First-principles data

Within r²SCAN+rVV10, monoclinic Zr₅ScC₃ (Cm, no. 8) is found to have a DOS within ~0.4 eV of EF of 0.489 states/eV per atom and a formation energy referenced to the R-3m phases of Sc₂C and Zr₂C of -6.675 meV per atom.

Within OFR2, θ-tantalum(III) nitride (P-6m2, no. 187) is found to have a DOS within ~0.4 eV of EF of 0.050 states/eV per atom.